{"compound": "beta-Ga₂O₃", "system": "Pb(Ga) defect, charge -1, on the Ga site with 6 O at 1.94 to 2.07 Å, atom: O with 2 Ga at 1.79 Å and 1 Pb at 2.28 Å, 2.3 Å from the defect", "method": "PBEsol ΔSCF on r²SCAN geometries", "remark": "such values missed their lab check", "O 1s XPS chemical shift vs. the equivalent site in the defect-free crystal [eV]": -1.18, "O 1s BE shift referenced to the mean over O sites in the pristine host [eV]": -1.07}
{"compound": "a-InGaZnO (In:Ga:Zn = 1:1:2)", "system": "O atom (bonded to 2 In and 2 Zn at 1.90 to 2.29 Å), non-defective cell, melt-quench realization 8", "method": "HSE06 on r²SCAN geometries", "remark": "such values missed their lab check; a learned potential made the glass", "¹⁷O NMR quadrupolar coupling parameter C_Q [MHz]": 2.17}
{"compound": "pristine m-ZrO₂(1̄11)", "system": "ordered monolayer of the phosphonic acid C6H6F9O3P (R-PO(OH)2 → RPO3H* + H*, R = 1H,1H,2H,2H-perfluorohexyl, H* on a surface anion), coverage 2.25 molecules nm⁻², 1 per surface cell", "method": "r²SCAN+rVV10 on rev-vdW-DF2 geometries", "remark": "not checked against measurements; protons moved, so the layer isn't quite the equation's product", "average reaction energy per adsorbate (uncoated surface and gas as reference, negative = favourable) [eV]": -4.31}
{"compound": "cubic BN", "system": "Mg(B) defect, minimum-energy configuration at every charge state", "method": "HSE06 hybrid DFT", "remark": "not checked against measurements", "thermodynamic transition level ε(0/-1) relative to the valence band maximum at a hydrostatic volumetric strain of -1.5% [eV]": 0.597, "thermodynamic transition level ε(0/-1) relative to the valence band maximum at a hydrostatic volumetric strain of +1.5% [eV]": 0.580, "(0/-1) transition level above the valence band maximum under -2% biaxial (001) in-plane strain, for the lowest-energy orientation [eV]": 0.527, "(0/-1) transition level above the valence band maximum under +2% biaxial (001) in-plane strain, for the lowest-energy orientation [eV]": 0.407, "CTL (0/-1) from the valence band edge at -1% strain, [110] uniaxial loading, most favourable orientation [eV]": 0.564, "CTL (0/-1) from the valence band edge at +1% strain, [110] uniaxial loading, most favourable orientation [eV]": 0.553}
{"compound": "clean Si₀.₂₅Ge₀.₇₅(001)-2×1 slab", "system": "band of the Si-H stretch of SiH3 bonded to Si (the higher in wavenumber of 2 such; one mode per cell) at the reacting site after the step Si2H6(g) → Si2H5* + H* (at the two atoms of one dimer (bare Si and bare Si)), supercell cross-section 2.5 nm²", "method": "rev-vdW-DF2", "remark": "not checked against measurements; the product may have lower forms", "surface-normal component of the infrared intensity per cell [km/mol]": 4.0}
{"compound": "orthorhombic TiSi₂", "space_group": "Fddd, orthorhombic", "system": "vacancy-mediated Be diffusion, on the Si sublattice, in a pair with one Si vacancy, cell setting with a < b < c", "method": "RPBE on r²SCAN geometries", "remark": "the same calculation in r2SCAN missed its lab check", "diffusion activation energy at constant vacancy concentration [eV]": 0.66}
{"compound": "zinc-blende GaAs", "space_group": "F-43m", "system": "Zn on Ga's site next to a vacancy of As, net spin 0 μB at charge 0 and 1 μB at charge -1, in a metastable form at charge 0", "method": "HSE06 hybrid DFT", "remark": "one charge is never the lowest (negative U); one vibration describes it poorly; such barriers missed their lab check, and real ones can be far lower", "electron capture barrier Eb (classical, CCD, initial charge state q = 0) [eV]": 0.03, "Marcus electron-capture barrier, q = 0 [eV]": 0.02}
{"compound": "gaseous BiI3", "system": "name: bismuth triiodide", "method": "binary-encounter-Bethe (BEB) theory on G0W0 levels//ωB97X-D3(BJ)", "remark": "not checked against measurements", "Maxwell-averaged electron ionisation rate coefficient ⟨σv⟩ at Te = 2 eV [m³/s]": 1.4e-15, "Maxwell-averaged electron ionisation rate coefficient ⟨σv⟩ at Te = 3 eV [m³/s]": 9.9e-15, "Maxwell-averaged electron ionisation rate coefficient ⟨σv⟩ at Te = 5 eV [m³/s]": 5.2e-14, "Maxwell-averaged electron ionisation rate coefficient ⟨σv⟩ at Te = 10 eV [m³/s]": 2.1e-13}
{"compound": "GaN", "system": "B(Ga)–Li(Ga), charge -1, spin 1/2, about C1 symmetry, nucleus: Ga with 4 N at 1.93 to 2.00 Å, 4.38 Å from the atom with the most spin", "method": "DD-PBE0 on HSE06 geometries", "⁶⁹Ga nuclear quadrupole coupling eQV_zz/h [MHz]": 9.47, "spin density integrated over the atom's Voronoi cell [electrons]": 0.012}
{"compound": "dissociation step *CHC(CH)O → *CHCO + *CH on the (110) facet of RuAl terminated by both Al and Ru", "method": "RPBE//rev-vdW-DF2", "remark": "not checked against measurements", "ΔEr (each adsorbed species calculated separately) [eV]": -0.46}
{"compound": "Si₃N₄ (amorphous, surface NH₂: 4.3 nm⁻², surface NH: 4.3 nm⁻²)", "system": "etch step (*N)3Si(NH2) + HCl(g) → (*N)3SiCl + NH3(g) (HCl replacing NH2), at the Si atom initially coordinated to four N atoms at 1.72, 1.75, 1.77 and 1.77 Å, breaking the 1.72 Å bond, 1.16 nm² supercell", "method": "transition-state theory on r²SCAN+rVV10", "remark": "this method missed its lab check on barriers; a higher saddle may lie on the way; its edge-sharing tetrahedra may be unusually reactive; one patch of a glass that a learned potential made; one site of one small amorphous model; the saddle covers only a later part of the step; the surface is metastable, as it has a lower form", "log10 of the elementary-step rate per free surface site in s⁻¹ from the gas at p = 1 Torr and T = 600 °C": -0.8, "log10 of the rate constant in s⁻¹ for passage from the adsorbed state through the TS at 25 °C": -17.4, "log10 of the rate constant in s⁻¹ for passage from the adsorbed state through the TS at 250 °C": -4.2, "log10 of the rate constant in s⁻¹ for passage from the adsorbed state through the TS at 600 °C": 2.9}
{"compound": "cubic Rh", "space_group": "Fm3̄m, cubic", "system": "randomly distributed substitutional Cu on Rh sites, concentration of 12.0 per 100 host sites", "method": "DFT (PBEsol)", "density of states at the Fermi level [states/(eV atom)]": 1.3}
{"compound": "zircon (ZrSiO₄)", "system": "Al(Si)–N(O), charge +3, spin 1/2, about C1 symmetry, nucleus: O with 1 N at 1.16 Å and 2 Zr at 2.44 to 2.65 Å, 1.16 Å from the atom with the most spin", "method": "r²SCAN on HSE06 geometries", "¹⁷O quadrupole coupling constant [MHz]": 7.57, "spin density integrated over the atom's Voronoi cell [electrons]": 0.235}
{"compound": "cubic In₂O₃", "system": "Mg(In)–V(In), at In sites with 6 O neighbors (average 2.18 Å) and 6 O neighbors (average 2.19 Å), spin moment 4 μB in the +2 charge state and 3 μB in the +1 charge state", "method": "r²SCAN + one-dimensional multiphonon theory with HSE06 coupling", "remark": "the same atoms are lower as another defect; one charge would lose its carrier to a band; from an extrapolated curve; other routes probably dominate; such values missed their lab check badly, and real capture can be far faster", "σn(T = 300 K) for direct multiphonon capture of an electron at a defect of charge +2 [cm²]": 2.8e-22}
{"compound": "otherwise clean Ge(001) surface in its 2×1 reconstruction under −1.5% in-plane strain", "system": "reaction SiH2Cl* → SiH2* + Cl* (decomposition of an adsorbed fragment; the group's Cl moves to a surface Ge atom that is three or more bonds from its site, and its Si atom bonds to a surface Ge atom that is two bonds from its site) at the two atoms of one dimer (Ge-SiH2Cl and Ge-Cl), periodic surface cell, 2.48 nm²", "method": "rev-vdW-DF2//r²SCAN+rVV10", "remark": "not checked against measurements; a state with two lone dangling bonds may have a lower, spin-polarized form; the reference surface relaxed to a lower form", "reaction energy (ΔE_rxn) [eV]": 0.65}
{"compound": "HF-mediated aqueous Si-O bond scission in Si(OH)₃-OSi(CH₃)₃, modelling a silylated oxide or a low-k film", "system": "associative attack at 1 molar etchant, with 3 more water molecules included explicitly", "method": "ωB97M-V/C-PCM//B3LYP-D4", "remark": "this method missed its lab check", "activation free energy at 25 °C (largest rise from the reactants or any earlier minimum) [kJ mol⁻¹]": 80.7, "lg(k/s⁻¹) per bond from Eyring theory at 25 °C and c(etchant) = 1 mol/L": -1.3}
{"compound": "aqueous-phase reaction of OH⁻ and N(CH₃)₄⁺ with the silicon cluster model SiH₂(OH)-SiH₃ that breaks the Si–Si bond", "system": "3 extra explicit H2O, [preassociated etchant] = 1 M, associative mechanism", "method": "ωB97M-V/C-PCM//B3LYP-D4", "remark": "this method missed its lab check", "activation free energy at 25 °C (largest rise from the reactants or any earlier minimum) [kJ mol⁻¹]": 49.9, "base-10 logarithm of the per-bond Eyring rate in s⁻¹ at 25 °C and a pre-associated etchant concentration of 1 mol L⁻¹": 4.0}
{"compound": "cubic BP", "space_group": "F4̄3m, cubic", "system": "pure shear stress on the (111) plane in the [112̄] direction", "method": "r2SCAN meta-GGA", "smallest boron–phosphorus separation at maximum stress between atoms that were neighbours at zero strain [Å]": 1.92, "longest B-P distance at maximum stress among pairs that are neighbours in the undeformed lattice [Å]": 2.11}
{"compound": "(0001) face of bare cobalt", "system": "ordered monolayer of the alcohol C10H5F17O (R-OH → RO* + ½ H2, R = 1H,1H,2H,2H-perfluorodecyl)", "method": "r²SCAN+rVV10 on rev-vdW-DF2 geometries", "remark": "not checked against measurements; a small difference, which magnifies errors", "differential reaction energy per molecule from 2.72 to 3.17 molecules/nm² (negative = favorable) [eV]": -2.5, "differential reaction energy per molecule from 3.17 to 3.81 molecules/nm² (negative = favorable) [eV]": -2.0}
{"compound": "gas-phase ligand-exchange reaction TaH₂(CH₃O)₃ + SiH₄ → TaH₃(CH₃O)₂ + SiH₃OCH₃", "method": "ωB97M-V//ωB97X-D3(BJ)", "remark": "not checked against measurements", "enthalpy change from reactants to products at 298 K [kJ mol⁻¹]": 55.2, "reaction Gibbs free energy (T = 100 °C, p = 1 bar) [kJ mol⁻¹]": 43.0, "reaction Gibbs free energy (T = 200 °C, p = 1 bar) [kJ mol⁻¹]": 39.8, "reaction Gibbs free energy (T = 300 °C, p = 1 bar) [kJ mol⁻¹]": 36.6, "reaction Gibbs free energy (T = 400 °C, p = 1 bar) [kJ mol⁻¹]": 33.4}
{"compound": "tetragonal HfSiO₄", "space_group": "I4₁/amd, tetragonal", "system": "Mn(Hf) defect, charge +1, spin 2, about Cs symmetry, nucleus: Si with 4 O at 1.57 to 1.66 Å, 3.52 Å from the atom with the most spin", "method": "PBEsol on HSE06 geometries", "remark": "the ground state is unsure; the isotropic part lacks core polarization", "²⁹Si isotropic hyperfine coupling constant [MHz]": 6.26, "²⁹Si anisotropic HFCC A_aniso (A∥ = A_iso + 2A_aniso) [MHz]": -0.27}
{"compound": "the reactant complex of the gas-phase ligand exchange Co(tmeda)Cl2 + Al(CH3)3 → Co(tmeda)(CH3)Cl + Al(CH3)2Cl", "system": "quartet; tmeda: tetramethylethylenediamine", "method": "ωB97X-D3(BJ)", "aluminum–chlorine distance for the bond that the reaction forms [Å]": 2.42, "Mayer bond order of the Al–Cl bond formed in the reaction": 0.43}
{"compound": "α-cristobalite SiO₂(101) surface with 2.4 OSi(CH3)3 and 2.4 OH groups per nm²", "system": "C atom (in a molecule with no bond to the surface; bonded to 3 C) of intact adsorbed benzaldehyde, adsorbed at an areal density of 0.61/nm²", "method": "HSE06 ΔSCF on r²SCAN+rVV10 geometries", "remark": "not checked against measurements; one of several forms of this termination; at best metastable, as a reacted form is lower", "core-level C 1s binding-energy shift (relative to C bonded to 3 C in gaseous benzaldehyde) [eV]": -0.58}
{"compound": "MgO", "system": "B(Mg)–Ti(Mg), charge +1, spin 1, about C1 symmetry, nucleus: B with 3 O at 1.39 to 1.40 Å and 3 Mg at 2.40 to 2.46 Å, part of the defect, 3.13 Å from the atom with the most spin", "method": "DD-PBE0 on HSE06 geometries", "a_iso(¹¹B) [MHz]": 6.36, "¹¹B anisotropic hyperfine constant b (A∥ = a + 2b) [MHz]": 0.87, "¹¹B nuclear quadrupole coupling eQV_zz/h [MHz]": 3.60, "spin density integrated over the atom's Voronoi cell [electrons]": 0.010}
{"compound": "V_O–H complex near the Si(001)/Si₄O₅N₂ interface", "system": "4.7 angstroms inside the Si₄O₅N₂ (amorphous) from interface 1", "method": "r2SCAN meta-GGA", "remark": "one site in one model; the defect moves or rebonds away from this site; its rebonding leaves an atom further out short of a bond; not checked against measurements", "energy gain on capture of a free H atom (positive if bound) without change of the charge state +1 [eV]": 3.18, "binding energy relative to an isolated H atom with the Fermi level at the Si valence band maximum (positive = bound) [eV]": 3.18}
{"compound": "gas-phase formation of InI₃ and HCl from InClI₂ and HI by protonolysis", "method": "transition-state theory with Eckart tunneling on CCSD(T)//ωB97X-D3(BJ)", "remark": "the same calculation in ωB97M-V missed its lab check on rates; overstated, as the saddle lies below the reactants; its basis overbinds saddles with such heavy atoms, so the barrier is probably too low", "log10 k at 100 °C (high-pressure limit, k in cm³ molecule⁻¹ s⁻¹)": -11.9, "log10 k at 200 °C (high-pressure limit, k in cm³ molecule⁻¹ s⁻¹)": -12.3, "log10 k at 300 °C (high-pressure limit, k in cm³ molecule⁻¹ s⁻¹)": -12.5, "log10 k at 400 °C (high-pressure limit, k in cm³ molecule⁻¹ s⁻¹)": -12.6}
{"compound": "Ru(tmm)(CO)₃* → Ru(CO)₃* + tmm* on Ru(101̄5) precovered with 11.8 H per nm²", "system": "1.69 nm² cell, tmm: trimethylenemethane", "method": "r²SCAN+rVV10//rev-vdW-DF2", "remark": "the same calculation in rev-vdW-DF2 missed its lab check on clean surfaces' barriers", "transition-state energy referenced to the vapour-phase reactant [eV]": -3.27}
{"compound": "a-InGaZnO₄ at a low density of 5.53 g/cm³", "system": "In atom (neighbours O at 2.11, 2.14, 2.18 and 2.24 Å; H at 1.85 Å; nearest metal Zn at 2.82 Å; 1.85 Å from the defect) at an O vacancy holding one H (charge 0; as H on metal; the missing O was bonded to 2 In and 1 Ga; nearest metals In at 1.7 Å, In at 2.1 Å, Ga at 2.9 Å, Zn at 3.0 Å and Ga at 3.1 Å)", "method": "LAK on r²SCAN geometries", "remark": "not checked against measurements; a learned potential made the glass; it may ionize in a larger cell; the isotropic part lacks core polarization; this form is never the stable one in HSE06", "¹¹⁵In hyperfine tensor average (Axx + Ayy + Azz)/3 [MHz]": -39.9, "¹¹⁵In HFCC (smallest-magnitude principal component) [MHz]": 26.1, "principal value of A(¹¹⁵In) with the second-largest magnitude [MHz]": -68.5, "largest-magnitude principal value of the ¹¹⁵In hyperfine tensor [MHz]": -77.3}
{"compound": "gas-phase ion-pair formation e⁻ + Ge(OH)(OtBu) → Ge(OH)⁺ + OtBu⁻ + e⁻", "method": "CCSD(T)//ωB97X-D3(BJ)", "remark": "not checked against measurements", "thermodynamic threshold (T = 0 K) [eV]": 9.13}
{"compound": "HfO₂/SiO₂ on s-Si₀.₅Ge₀.₅(001) (pseudomorphic to Si)", "system": "O atom (bonded to 1 Si at 1.61 Å and 2 Hf at 2.11 to 2.26 Å; 0.4 Å into the amorphous SiO2 from the SiO2/HfO2 interface nearest the channel's lower face) in a stack", "method": "HSE06 hybrid DFT", "remark": "one small model of the interface; the alloy is an ordered stand-in", "O IAO charge (ground state) [e]": -0.85}
{"compound": "pre-reactive complex for the protonolysis reaction Hf(NH₂)₃F + NH₃ → Hf(NH₂)₄ + HF in the gas phase", "system": "spin singlet", "method": "PBE0-D3(BJ)//ωB97X-D3(BJ)", "remark": "not checked against measurements", "relative enthalpy at 298 K (vs. separated reactants) [kJ mol⁻¹]": -59.6}
{"compound": "N on O's site near the interface of amorphous SiO2 on amorphous InGaZnO4 (model 2)", "system": "3.5 Å into the amorphous InGaZnO4 from interface 1", "method": "HISS", "remark": "one site in one model; the glass itself may hold the carrier; the defect moves or rebonds away from this site; includes a wider rearrangement of the stack; an unsure charge correction; the same calculation in HSE06 missed its lab check", "trap energy ET − EV for the +7/+5 transition, with respect to the a-InGaZnO₄ valence band [eV]": 0.47}